Compound  System  Theory  Remark  Desorption energy of the gaseous product [eV]
a-SiO2 surface with OH coverage of 4.1 nm⁻²  etch step (*O)SiF3 + SF4(g) → *OSF3 + SiF4(g) (SF4 breaking the last Si-O back bond; once the site has reacted with 2 HF), Si site with initial Si-F bond lengths of 1.56, 1.57 and 1.57 Å and Si-O of 1.60 Å, cleavage of the 1.60 Å bond, 1.45 nm² surface cell  HSE06-D3(BJ)//r2SCAN+rVV10 with a CCSD(T) cluster correction  not checked against measurements; a better way to the gas may need less; one patch of a glass that a learned potential made; one site of one small amorphous model; the surface is metastable, as it has a lower form  0.39